Calculated properties

| Crystal | Symmetry | System | Functional | Remark | Result |
|---|---|---|---|---|---|
| WCo2Pt | Fm-3m | - | r²SCAN | - | formation energy 0.00 eV/atom |
| Ti2Zn3Sn | Pmc21 | - | r²SCAN | - | volume 16.2 Å³/atom |
| Ruddlesden-Popper Ba2ZrO4 | - | - | r2SCANh | - | magnetic moment 0.00 μB/atom |
| NaCaAs | P4/nmm, #129 | - | r²SCAN | - | relative energy of the half-Heusler form -28 meV per atom |
| Mg2Ti3 | C2/m, #12 | - | r²SCAN | - | magnetic moment 0.00 μB/atom |
| Rh3V2O10 | P2_1/c, #14 | - | PBEsol+DMFT at 600 K, paramagnetic | - | largest instantaneous local moment along one axis by DMFT 1.41 μB; paramagnet's largest lasting local moment along one axis by DMFT 0.22 μB; paramagnet's gap by DMFT 0.0 eV |
| Ba2Sr4PbSnO2 | Cmmm, #65 | - | r2SCAN+rVV10 | - | formation energy -1.67 eV/atom |
| MnMo2O4 | Fd-3m | - | r2SCAN+U | - | shear modulus 38 GPa; Young's modulus 105 GPa |
| InTi3N3 | P63/mmc | - | r²SCAN | - | formation energy -1.37 eV/atom |
| Mn2Co3Ir | P3m1 | - | r²SCAN | - | formation energy -0.08 eV/atom |
| Cr8Ga4CN3 | P63/mmc | - | r²SCAN | - | largest atomic moment 2.43 μB; magnetisation 0.02 T; size of the spin polarisation at Fermi level 8 %; lead of parallel spins over the best other order -148 meV per magnetic atom |
| AlPO4 | Cmmm | - | DD-RSH-CAM | - | calculated excess of the least direct gap over the band gap by DD-RSH-CAM 0.00 eV |
| Fe2Ni2PdAs4 | Cm, #8 | - | r2SCAN+rVV10 | the magnetic order is undecided | magnetic moment 0.57 μB/atom |
| Fe2AlB2 MAB phase | - | - | r²SCAN | - | formation energy -0.31 eV/atom |
| Li3YCo2Zr2N6 | Cm | - | r²SCAN | - | lead of the best altermagnetic order over the best other -8.1 meV per magnetic atom |
| CuFeSc2O6 | Cm | - | r2SCAN+U | - | largest atomic moment 3.97 μB; magnetisation 0.00 T; lead of parallel spins over the best other order -32 meV per magnetic atom |
| Fe2SbTe | P-6m2 | - | r²SCAN | - | density 7.74 g/cm³; energy above competing phases 172 meV/atom; cohesive energy 3.43 eV/atom; states at Fermi level 0.63 per eV per atom |
| GaRhWO6 | P4_2nm, #102 | - | r2SCANh | - | volume 10.5 Å³/atom |
| Zr7Mn2Ru2AlO2 | Imm2, #44 | - | r²SCAN | - | shear modulus 82 GPa; Young's modulus 206 GPa |
| Ti2RuO6 | P2_1/c, #14 | - | LAK | - | magnetic moment 0.00 μB/atom |
| Ru2O3 | Pbcn, #60 | - | r²SCAN | - | volume 10.1 Å³/atom |
| CaScCF | Pmmn, #59 | - | r²SCAN | - | magnetic moment 0.00 μB/atom |
| RhSbTeO6 | P31c, #159 | - | r2SCAN+rVV10 | - | calculated least direct gap 1.00 eV |
| Zn6FeRhO9 | P63/mmc | - | r2SCAN+U | - | formation energy -1.59 eV/atom |
| GaAlBN3 | P2_1, #4 | - | r²SCAN | - | density 4.06 g/cm³; energy above competing phases 216 meV/atom; cohesive energy 5.50 eV/atom |
| Fe7Pd4Ga | P-3m1, #164 | double counting: fixed, bands: pbesol, kelvin: 600 | PBEsol+DMFT at 600 K with a fixed double counting | - | magnetic ions' share of the states at the poorer edge of the gap by DMFT, taken as 0 if there is no gap or a wide band sets it 0.00 %; mean lasting moment of the Fe atoms by DMFT 2.46 μB |
| BaSrRuNbO6 | P63/mmc | - | PBEsol+DMFT at 600 K | - | magnetic ions' share of the states at the poorer edge of the gap by DMFT, taken as 0 if there is no gap or a wide band sets it 0.00 % |
| CuNi9O10 | P-1, #2 | - | r2SCAN+U+rVV10 | - | density 6.87 g/cm³; energy above competing phases 18 meV/atom |
| Al3B | P2/m | - | r²SCAN | - | density 2.77 g/cm³; energy above competing phases 41 meV/atom; cohesive energy 4.22 eV/atom; states at Fermi level 0.28 per eV per atom |
| Bi4As2S3 | P-3m1, #164 | - | r2SCAN+rVV10 | - | density 7.37 g/cm³; energy above competing phases 39 meV/atom; cohesive energy 3.07 eV/atom; states at Fermi level 0.07 per eV per atom |
| Ca2ZrS4 | Pbam, #55 | (111)-oriented surface | r2SCAN+rVV10 | - | surface energy 0.73 J/m2 |
| ZnScN | P6_3/mmc, #194 | - | r²SCAN | the magnetic order is undecided | magnetic moment 0.02 μB/atom |